First-principles data

According to RPBE//r2SCAN+rVV10, the reaction O-SiHCl2* + N2O → O-SiCl2(OH)* + N2 (oxidant's insertion; following O-H* + SiHCl3 → O-SiHCl2* + HCl; the grafted Si is bonded to one O of the surface) on OH-terminated α-cristobalite SiO<sub>2</sub>(101) with 4.9 OH nm⁻² as single silanols (periodic cell with a 1.63 nm² cross section) (remark: not checked against measurements) has a reactant E<sub>ad</sub> (negative for exothermic adsorption) of 0.08 eV, a reaction energy from separated reactants to separated products of -3.48 eV, a final-state energy with the by-product desorbed, referenced to the isolated reactants (best site found) of -3.69 eV, a ΔE (separated reactants → adsorbed products, before desorption) of -3.36 eV and a gaseous product desorption energy of -0.12 eV. According to rev-vdW-DF2//r2SCAN+rVV10, the reaction C2H4(g) → C2H4* (addition to dangling bonds; one C atom bonds to each site) at the two atoms of one dimer (bare Si and bare Si) on otherwise H-covered 3C-SiC(001)-2×1 (1.52 nm² cell) (remark: not checked against measurements; its electronic state is in doubt; one of the step's bonds has already formed) has a pre-reaction adsorption energy, negative when bound of -0.70 eV.